According to r2SCAN+rVV10, a (10-10) slab of Ba2NiF6 in P-3m1, #164 (9.9 Å film) has an electron affinity of 0.8 eV.
According to DFT (LDA), Ti5Fe4Ga in P4/mmm, #123 has a DOS within ~0.2 eV of EF of 0.657 states/eV per atom.
According to PET-OMat-S (machine-learned potential), a (010) slab of Ti3VC2N2 in C2/m, #12 (7.5 Å film) has a γ_surf of 2.7 J m⁻².
According to PBEsol+D3(BJ), a two-dimensional crystal of HBiSe2O6 in Cmc21, #36 (3 layers) (remark: doubtful) has an ionisation energy of 5.1 eV.
According to DFT (LDA), Ag5Cu2Au in Pmm2 (remark: doubtful: it includes the strain energy of another functional's geometry) has an Ag5Cu3–Ag5Au3 mixing energy (Pmm2 endmembers as reference) of -14.28 meV per atom.
When undoped I (phase not stated) is measured, the band gap is 1.3 eV (approximate). At the PBE0 level, a neutral Vac_I center (site 3 of 4) in I in C2, #5 (24-atom cell) shows a calculated widest DOS gap near the Fermi level EF of 1.577 eV, a calculated E_LUMO − E_HOMO of 0.577 eV, a total spin magnetic moment of the cell of 1 μ_B and a maximum local spin moment of 0.194 μ_B.
According to DFT (LDA), a (110) slab of Ta3In in P4/mmm, #123 (7.2 Å film) has a DOS within ~0.2 eV of EF of 1.030 states/eV per atom.
At the DFT-r2SCAN level, a B_C center (site 1 of 2) in V8Ga2C3N3 in P-3m1, #164 (11.1% B) shows a DOS within ~0.4 eV of EF of 0.610 states/eV per atom.
At the PBEsol+DMFT level, Ca6VO8 in I4/mmm shows a maximum dynamically screened moment of a d shell in the paramagnetic state of 1.005 μ_B and a highest instantaneous on-site magnetic moment of the d electrons of 1.528 μ_B.
According to BEEF-vdW, K2HfNbO6 in Fm-3m, #225 has a DOS within ~0.4 eV of EF of 0.492 states/eV per atom.
At the WC level, a (110) slab of KInSe in Cmcm, #63 (11.8 Å film) (remark: doubtful: it includes the strain energy of another functional's geometry) shows a γ_surf of 0.5 J m⁻².
At the PET-OMat-S (machine-learned potential) level, TiMn2O6 in P-31m, #162 (remark: not the ground state) shows a C44 of 141.2 GPa, a ν (Hill average) of 0.254, an aggregate compressional wave velocity VP of 8.814 km s⁻¹, a transverse elastic wave velocity in the polycrystal of 5.059 km s⁻¹ and a Debye temperature ΘD from the average sound velocity of 779.9 K.